DFT results

At the HSE06 hybrid DFT level, interstitial F in orthorhombic N2 O1 Si2 [Cmc2_1, No. 36] shows a dNN(F–N) at q = +1 of 1.43 Å and a dNN(F–Si) at q = -1 of 1.74 Å.